Within transition-state theory on r2SCAN+rVV10 (no better than guessing on published processes), the initial uptake of methoxo(methyl)bis(methylcyclopentadienyl)hafnium after the inhibitor butanal (100 Pa; a layer with a one-molecule gap in each cell wherever it stays) on bare W(110) versus amorphous Si3N4 with 4.3 NH2 and 4.3 NH per nm² (precursor at 10 Pa) (remark: this method missed its lab check on sticking probabilities; first steps on ideal surfaces, not a film's selectivity; one patch of a glass that a learned potential made; the slab has a lower form; this approach missed its lab check on selectivity; uptake on W(110) may be too high) is found to have a log10 of the W(110)/Si₃N₄ uptake rate ratio at 150 °C of 1.4, a log10 of the W(110)/Si₃N₄ uptake rate ratio at 250 °C of 1.3 and a log10 of the W(110)/Si₃N₄ uptake rate ratio at 350 °C of 1.3.